Simulation summary

Within r2SCAN, Ba₃Hf₂O₅S₂ (space group No. 139) (at T = 600 K) is found to have a median phonon MFP for thermal transport of 8.5 nm, a thermal-conductivity-weighted median phonon group velocity of 2.4 km/s and a median lifetime of heat-carrying phonons of 3.3 ps.
Cu2GaAlS4 (space group I-4) (at 300 K) was studied in r2SCAN, where its median phonon MFP for thermal transport equals 290 nm, its thermal-conductivity-weighted median phonon group velocity equals 3.1 km/s and its median lifetime of heat-carrying phonons equals 94 ps.
tetragonal BiOBr (space group No. 129) (at T = 600 K) was studied in r2SCAN+rVV10, where its median phonon MFP for thermal transport equals 9.1 nm, its thermal-conductivity-weighted median phonon group velocity equals 1.8 km/s and its median lifetime of heat-carrying phonons equals 5.0 ps.
Within r2SCAN, Rh₂UO₆ (space group No. 136) (at T = 600 K) is found to have a median phonon MFP for thermal transport of 33 nm, a thermal-conductivity-weighted median phonon group velocity of 2.8 km/s and a median lifetime of heat-carrying phonons of 9.7 ps.
Within r2SCAN, Ag2Ga2GeO6 (space group C2/m) (at 300 K) is found to have a median phonon MFP for thermal transport of 65 nm, a thermal-conductivity-weighted median phonon group velocity of 3.9 km/s and a median lifetime of heat-carrying phonons of 19 ps.
Nd3CuSiS7 (space group P63) (at 300 K) was studied in r2SCAN, where its median phonon MFP for thermal transport equals 45 nm, its thermal-conductivity-weighted median phonon group velocity equals 2.6 km/s and its median lifetime of heat-carrying phonons equals 18 ps.
Within r2SCAN+U, AgNiIrF₆ (space group No. 163) (at T = 600 K) is found to have a median phonon MFP for thermal transport of 3.8 nm, a thermal-conductivity-weighted median phonon group velocity of 1.7 km/s and a median lifetime of heat-carrying phonons of 2.4 ps.
Within r2SCAN+rVV10, CuPt-ordered In₂AsP (space group No. 160) (at T = 600 K) is found to have a median phonon MFP for thermal transport of 250 nm, a thermal-conductivity-weighted median phonon group velocity of 2.3 km/s and a median lifetime of heat-carrying phonons of 110 ps.